When Y₄BiSb₃ in Cmmm, no. 65 is calculated with HSE06 (remark: doubtful: it includes the strain energy of another functional's geometry), the E_f is -1.3 eV atom⁻¹.